Calculations on Pd1 Sn1 Zr1 (space group F-43m) with r2SCAN yield a magnetization M of 0.0 Bohr magnetons per atom.